First-principles data

GGA-PBE run on Zn₂InYSi₂N₆ in P1, no. 1 (remark: doubtful: it includes the strain energy of another functional's geometry) finished: ΔE_mix vs. Cc YZnSiN₃ and Cc InZnSiN₃ = 2.633 meV per atom